Li4(B12H12)Cl2 in R-3; r2SCAN+rVV10; net magnetization 0.00 μB/atom